As2Se3 in non-crystalline form, one CO molecule, at one cell's lowest site, centred 2.88 Å from the nearest atom of the undisturbed glass, closest contact O to Se 3.19 Å / r2SCAN+rVV10 (remark: not checked against measurements; a learned potential made the glass) / E_sol (vs. free gas, < 0 if bound) -0.16 eV / ZPE correction to the solution energy 0.03 eV
an extra Ru atom in amorphous Ge2As3Se5, charge +1, Fermi level at mid-gap, mean over cells' lowest sites / HSE06 on r2SCAN geometries (remark: not checked against measurements; a learned potential made the glass; the guest binds to a flaw of the glass in some cells; the glass settled further in some cells) / solution energy relative to an isolated Ru atom -5.31 eV
cubic ZrN (space group Fm-3m), Cd_N defect, rich limits set by the pure elements or spontaneous vacancies, ignoring other compounds / DFT-r2SCAN (remark: not checked against measurements) / solution energy of Cd under Zr-rich conditions, relative to bulk Cd 6.38 eV / solution energy of Cd under N-rich conditions, relative to bulk Cd 8.60 eV
cubic Mo3Si (space group Pm-3n), Au_Mo defect, rich limits set by the pure elements or spontaneous vacancies, ignoring other compounds / optB86b-vdW on r2SCAN geometries (remark: not checked against measurements) / solution energy of Au under Mo-rich conditions, relative to bulk Au 2.75 eV / solution energy of Au under Si-rich conditions, relative to bulk Au 2.34 eV
hexagonal TiB2 (space group P6/mmm), Cr_i defect / optB86b-vdW on r2SCAN geometries (remark: not checked against measurements; may not be converged with the cell's size) / solution energy of Cr relative to bulk Cr 9.08 eV
tetragonal Ti2N (space group P4_2/mnm), B_i defect, most stable site, B taken from α-rhombohedral B / RPBE on rescaled r2SCAN geometries (remark: not checked against measurements) / solution energy without ZPE correction 0.59 eV
cubic PtAl2 (space group Fm-3m), Ta_Al defect, rich limits set by the pure elements or spontaneous vacancies, ignoring other compounds / RPBE on r2SCAN geometries (remark: not checked against measurements) / solution energy of Ta under Pt-rich conditions, relative to bulk Ta 0.07 eV / solution energy of Ta under Al-rich conditions, relative to bulk Ta 1.39 eV
HfC (space group Fm-3m), interstitial Co / RPBE on r2SCAN geometries (remark: not checked against measurements) / solution energy of Co relative to bulk Co 5.68 eV
In2O3 in non-crystalline form, one He atom, at one cell's lowest site, centred 2.16 Å from the nearest atom of the undisturbed glass, closest contact He to O 2.27 Å / r2SCAN+rVV10 (remark: not checked against measurements; a learned potential made the glass) / E_sol (vs. free gas, < 0 if bound) 0.45 eV / ZPE correction to the solution energy 0.06 eV
ZrSi2 (space group Cmcm), In on Si's site, the lowest of the inequivalent sites, rich limits set by the pure elements or spontaneous vacancies, ignoring other compounds / DFT-r2SCAN (remark: not checked against measurements) / solution energy of In under Zr-rich conditions, relative to bulk In -0.22 eV / solution energy of In under Si-rich conditions, relative to bulk In 0.57 eV
trigonal Ta2N (space group P-31m), Mg_i defect / DFT-r2SCAN (remark: not checked against measurements) / solution energy of Mg relative to bulk Mg 8.21 eV
interstitial Ca in amorphous In2O3, charge +2, Fermi level at mid-gap, mean over cells' lowest sites / PBEsol on r2SCAN geometries (remark: not checked against measurements; a learned potential made the glass) / solution energy referenced to bulk Ca -5.80 eV / solution energy relative to an isolated Ca atom -7.90 eV
an extra Sr atom in organosilicate glass (SiCOH) with one methyl group to three Si, charge 0, mean over cells' lowest sites / r2SCAN+rVV10 on r2SCAN geometries (remark: not checked against measurements; the glass is a bond-switching model) / solution energy referenced to bulk Sr -0.47 eV / solution energy relative to an isolated Sr atom -2.44 eV
borosilicate glass with an atomic ratio B:Si = 4:15 (modeled as Si30B8O72), one HF molecule, at one cell's lowest site, centred 2.64 Å from the nearest atom of the undisturbed glass, closest contact H to O 1.69 Å / rev-vdW-DF2 on r2SCAN+rVV10 geometries (remark: not checked against measurements; the glass is a bond-switching model) / E_sol (vs. free gas, < 0 if bound) -0.48 eV
cubic Ni3Si (space group Pm-3m), I_i defect, most stable site, I taken from HI with release of H2 / PBEsol on rescaled r2SCAN geometries (remark: not checked against measurements; the lowest interstitial has a host atom off its site, which may take a high barrier to reach; the whole cell distorts with the interstitial, so it may depend much on the cell's size; the small cell strains the interstitial, raising its energy) / solution energy without ZPE correction 7.39 eV / impurity solution energy after r2SCAN zero-point correction 7.41 eV
hexagonal Ti2AlC (space group P6_3/mmc), Ir_Ti defect / RPBE on r2SCAN geometries (remark: not checked against measurements) / heat of solution of iridium (references: bulk Ir and bulk Ti) 1.17 eV